DFT results

Bi4STe2Se3 (Cm) by rev-vdW-DF2 -> ΔE_mix vs. Cm Bi4STe5 and Cm Bi4SSe5 9.731 meV/atom
Bi4STeSe4 (Cm) by PBEsol+D3(BJ) (remark: doubtful: it includes the strain energy of another functional's geometry) -> ΔE_mix vs. Cm Bi4STe5 and Cm Bi4SSe5 -5.238 meV/atom